According to r²SCAN, glassy iron-cobalt-niobium-silicon (35 at.% Fe, 34 at.% Co, 17 at.% Nb and 14 at.% Si) (remark: a learned potential made the glass) has a density (d) of 7.875 g/cm³, an average coordination number of 12.6, an average bond length d_avg of 2.626 Å and an energy of formation of -0.0603 eV atom⁻¹.

According to r²SCAN with HSE06's shift, germanium-silicon-antimony-tellurium glass (5 at.% Ge, 20 at.% Si, 45 at.% Sb and 30 at.% Te) (remark: a learned potential made the glass) has a n at 1550 nm of 4.844.

At the HSE06 level, La22.6Si14.5O62.9 glass (remark: a learned potential made the glass) shows a calculated band gap Eg including band-tail states of 5.38 eV.

According to r²SCAN, La-doped SiO$_2$ glass (6 cation % La) (remark: a learned potential made the glass) has a static dielectric constant of 4.29.

According to r²SCAN with HSE06's shift, germanium-antimony-tellurium-selenium glass (24 at.% Ge, 20 at.% Sb, 30 at.% Te and 26 at.% Se) (remark: a learned potential made the glass; this method failed a lab check: Tauc gap, between like materials) has a calculated Tauc gap of 0.870 eV.

At the r²SCAN with HSE06's shift level, gallium-germanium-selenium glass (26 at.% Ga, 12 at.% Ge and 62 at.% Se) (remark: a learned potential made the glass) shows a n at 1550 nm of 2.522.

According to r²SCAN+D3, amorphous As25Ge20Ga15S40 (remark: a learned potential made the glass) has a calculated Eg excluding tail states of 1.69 eV.

At the r²SCAN with HSE06's shift level, Si30.8B10.3O22.4N36.5 glass (remark: a learned potential made the glass) shows a calculated Tauc gap of 4.86 eV and a n at 633 nm of 1.797.

At the r²SCAN with HSE06's shift level, amorphous In11Se89 (remark: a learned potential made the glass) shows a n at 1550 nm of 2.799.

At the r²SCAN+D3 level, germanium-arsenic-tellurium-sulfur glass (25 at.% Ge, 9 at.% As, 13.2 at.% Te and 52.8 at.% S) (remark: a learned potential made the glass) shows a ΔEf of -0.178 eV atom⁻¹.

At the r²SCAN+rVV10 level, amorphous Si50B22Zn18Al10 oxide (remark: a learned potential made the glass) shows a density (d) of 2.580 g/cm³, a Young's modulus of 56.0 GPa, a ⟨CN_cation⟩ of 3.77, an average bond length d_avg of 1.660 Å and an energy of formation of -2.69 eV atom⁻¹.

At the r²SCAN with HSE06's shift level, La38.4Ba2O59.6 glass (remark: a learned potential made the glass) shows a calculated Tauc gap of 4.90 eV and a n at 633 nm of 2.073.

According to r²SCAN, glassy iron-cobalt-phosphorus (60 at.% Fe, 24 at.% Co and 16 at.% P) (remark: a learned potential made the glass) has a density (d) of 7.498 g/cm³, an average coordination number of 12.4, an average bond length d_avg of 2.551 Å and an energy of formation of -0.0876 eV atom⁻¹.

According to r²SCAN with HSE06's shift, Zn22.9Sn10.6Ga8.9O57.5 glass (remark: a learned potential made the glass) has a n at 633 nm of 2.024.

At the r²SCAN+rVV10 level, silicon-tellurium-sulfur glass (15 at.% Si, 50 at.% Te and 35 at.% S) (remark: a learned potential made the glass) shows a density (d) of 4.111 g/cm³, a Young's modulus of 16.4 GPa, an average coordination number of 2.38, an average bond length d_avg of 2.448 Å and an energy of formation of -0.211 eV atom⁻¹.

At the r²SCAN with HSE06's shift level, Ti27.9Bi6.5O65.6 glass (remark: a learned potential made the glass) shows a calculated Tauc gap of 3.78 eV and a n at 633 nm of 2.450.

According to r²SCAN+rVV10, Mg15.4B12.6Si12.6O59.4 glass (remark: a learned potential made the glass) has a density (d) of 2.562 g/cm³, a Young's modulus of 79.2 GPa, a ⟨CN_cation⟩ of 4.07, an average bond length d_avg of 1.761 Å and an energy of formation of -2.84 eV atom⁻¹.

At the HSE06 level, amorphous Ta45Si35Y20 oxynitride with 40% N (remark: a learned potential made the glass) shows a calculated band gap Eg including band-tail states of 3.56 eV.

At the r²SCAN with HSE06's shift level, amorphous Al76B24 oxynitride with 24% N (remark: a learned potential made the glass) shows a calculated Tauc gap of 5.18 eV and a n at 633 nm of 1.755.

At the r²SCAN level, Zn27.8W8Ge2.4Ga2O59.8 glass (remark: a learned potential made the glass) shows a static dielectric constant of 13.9.

According to r²SCAN+rVV10, Si21.8B11.3Zn3.3O63.7 glass (remark: a learned potential made the glass) has a density (d) of 2.333 g/cm³, a Young's modulus of 46.8 GPa, a ⟨CN_cation⟩ of 3.66, an average bond length d_avg of 1.584 Å and an energy of formation of -2.73 eV atom⁻¹.

According to r²SCAN with HSE06's shift, Zr17.2Ti11Bi6.2O65.6 glass (remark: a learned potential made the glass) has a calculated Tauc gap of 3.94 eV and a n at 633 nm of 2.318.

At the r²SCAN level, glassy nickel-tungsten-boron (50 at.% Ni, 17 at.% W and 33 at.% B) (remark: a learned potential made the glass) shows a density (d) of 10.77 g/cm³, an average coordination number of 11.6, an average bond length d_avg of 2.394 Å and an energy of formation of -0.0821 eV atom⁻¹.

At the r²SCAN+rVV10 level, Si23Y9.6Al2.8O64.6 glass (remark: a learned potential made the glass) shows a density (d) of 3.181 g/cm³, a Young's modulus of 80.0 GPa, a ⟨CN_cation⟩ of 4.66, an average bond length d_avg of 1.895 Å and an energy of formation of -3.21 eV atom⁻¹.